Task: estimate the DFT (PBE) result for Vac_Ga^{×} in AlGa2As2P (space group I-4m2) (30-atom cell).
Answer: mean outward shift of the defect site's first shell of neighbours -0.159 Å and largest shift of a host atom 0.255 Å

Q: What does WC give for the (110) face of B2 PdMg (11.3 Å film)?
A: The density of states within about 0.2 eV of the Fermi level is 0.405 states/eV per atom.